We ran DFT (PBEsol) on neutral interstitial fluorine (F_i) in As2Co2O7 (#1) (33-atom cell) (remark: not the ground state) and found that its theoretical largest gap near EF is 0.207 eV and its theoretical highest occupied to lowest unoccupied eigenvalue gap is 0.000 eV.
We ran DFT (r2SCAN) on B substituting for C (site 7 of 7) in Hf2Ta4NbC7 (I4mm) (7.14% B) and found that its N(E) within ~0.4 eV of EF is 0.270 states/eV per atom.
When the (110) surface of MgLaAgIn (F-43m) (7.7 Å film) is calculated with optB86b-vdW, the electron work function is 3.6 eV.
We ran PET-OMAD-S (machine-learned potential) on Nb4Cu8AlGa3 (I4/mmm) and found that its heat of formation is -0.1 eV/atom.
We ran DSH on Mg2N4SiSn (#121) and found that its theoretical largest gap near EF is 3.369 eV and its theoretical highest occupied to lowest unoccupied eigenvalue gap is 3.369 eV.
We ran PBE0 on a neutral missing sodium atom (V_Na) (next to 2 Cl and 4 H) in Cl4HNa5 (#139) (30-atom cell) and found that its theoretical highest occupied to lowest unoccupied eigenvalue gap is 3.485 eV, its total magnetic moment per cell is 1 μB and its largest on-site spin moment is 0.883 μB.
We ran hybrid DFT (HSE06) on a (001)-oriented surface of IrPTe (#198) (12.0 Å film) and found that its mean distance to the closest neighbouring atom is 2.393 Å, its slab thickness between the outermost nuclei is 10.64 Å and its smallest interatomic separation is 2.276 Å.
When a neutral missing platinum atom (V_Pt) (site 3 of 5) in GeMg3Pt12 (#123) (32-atom cell) is calculated with DFT (PBEsol), the N(E) within ~0.4 eV of EF is 0.681 states/eV per atom.
When a (100)-oriented surface of HfN5Nb4 (#87) (3.5 Å film) is calculated with hybrid DFT (HSE06) (remark: doubtful: it includes the strain energy of another functional's geometry), the surface energy σ is 1.7 J m-2.
We ran HSE12s on a (010)-oriented surface of CY3 (#71) (5.0 Å film) (remark: doubtful: it includes the strain energy of another functional's geometry) and found that its surface energy σ is 0.8 J m-2.
When La3Rh2CuIn3 (P-62m) is calculated with DFT (r2SCAN), the length of lattice vector a is 7.605 Å, the c-axis lattice parameter is 4.159 Å, the ρ is 8.216 g cm⁻³, the mean distance to the closest neighbouring atom is 2.916 Å and the smallest interatomic separation is 2.772 Å.
We ran r2SCAN+D3(BJ)-ATM on Pd2PTe3 (P-3m1) and found that its volume is 23 Å³/atom.